compound & space group & system & theory & remark & result & lab value \\
\hline
MgSn2O3 & #12 & - & PBE+D3(BJ) & doubtful & directionally averaged hole effective mass (harmonic mean) 0.621 m0 & - \\
C49 TiSi2 & Cmcm & (001) surface, 8.9 Å film & DFT-r2SCAN & - & E_vac − EF 4.55 eV & TiSi2 (Fddd): work function 4 eV \\
TaWSe2Te2 & P3m1 & neutral Se vacancy (next to 3 W), 24-atom cell & revPBE & doubtful: the cells may differ in a second way, such as a distortion that only some of them made, so their differences needn't come from the stated change & density of states N(E) averaged over approximately EF ± 0.4 eV 0.474 states/eV per atom & - \\
Cd4ZnTe5(100) surface & #44 & 4.6 Å film & HSE06@PBE & - & VBM depth below vacuum 5.87 eV & - \\
cubic ZrOS(001) surface & - & 8.5 Å film & SevenNet-0+D3(BJ) (machine-learned potential) & - & surface energy γ 1.63 J/m² & - \\
Au3In & - & slab model of the (100) surface, about 7 Å thick, with Li for the outermost Au & DFT-PBE & - & E_vac − EF 3.49 eV & - \\
K2NaCl3 & #164 & - & HSE06@PBE & - & computed largest Eg near the Fermi energy 6.270 eV; computed highest occupied to lowest unoccupied eigenvalue gap 6.270 eV & - \\
Cs2PbSnCl6 & #123 & - & DFT-PBEsol & - & volume per atom 34.4 A^3/atom & - \\